{"compound": "NiAl", "space_group": "Pm-3m", "system": "interstitial F", "method": "r²SCAN", "remark": "not checked against measurements", "ΔEf relative to the most stable F site (Ni-rich limit set by E_f = 0 for a native defect) [eV]": 0.92, "ΔEf relative to the most stable F site (Al-rich limit set by E_f = 0 for a native defect) [eV]": 1.94, "ΔEf relative to the most stable F site (midpoint chemical potentials) [eV]": 1.43}
{"compound": "Mo3Si", "space_group": "Pm-3n", "system": "interstitial F", "method": "RPBE", "remark": "not checked against measurements", "ΔEf relative to the most stable F site (Mo-rich limit set by E_f = 0 for a native defect) [eV]": 1.51, "ΔEf relative to the most stable F site (Si-rich limit set by E_f = 0 for a native defect) [eV]": 1.73, "ΔEf relative to the most stable F site (midpoint chemical potentials) [eV]": 1.29}
{"compound": "Ru2Al3 intermetallic", "space_group": "I4/mmm", "system": "interstitial fluorine", "method": "RPBE", "remark": "not checked against measurements", "ΔEf relative to the most stable F site (Ru-rich limit set by E_f = 0 for a native defect) [eV]": 0.18, "ΔEf relative to the most stable F site (Al-rich limit set by E_f = 0 for a native defect) [eV]": 2.03, "ΔEf relative to the most stable F site (midpoint chemical potentials) [eV]": 0.99}